r2SCAN molecular dynamics run on initially bare α-Al2O3(0001), then modified (O replaced by 2 Cl: 2.9 per nm²), recoil ejection of AlCl from the surface, kick along the outward normal to the group fragment of 1 Al and 1 Cl as a whole with ligands that it shared with its neighbours, which has 3 Al-O and 1 Cl-Al bonds to the surface and whose Al lies 2.31 Å below the highest atom, 1.37 nm² cell at 0 K, one trajectory after a recoil of 22.56 eV finished: kinetic energy of the fragment of 1 Al and 1 Cl along the normal (at 6.5 fs) = 20.52 eV, kinetic energy of the fragment of 1 Al and 1 Cl along the normal (at 13.23 fs) = 16.46 eV, kinetic energy of the fragment of 1 Al and 1 Cl along the normal (at 20.39 fs) = 12.56 eV, kinetic energy of the fragment of 1 Al and 1 Cl along the normal (at 29.53 fs) = 9.20 eV, kinetic energy of the fragment of 1 Al and 1 Cl along the normal (at 39.61 fs) = 7.67 eV, kinetic energy of the fragment of 1 Al and 1 Cl along the normal (at 50.59 fs) = 6.65 eV